Compound  Symmetry  Theory  Elastic constant (C46) [GPa]
Ba2TiOF6  Cc  r²SCAN  1.6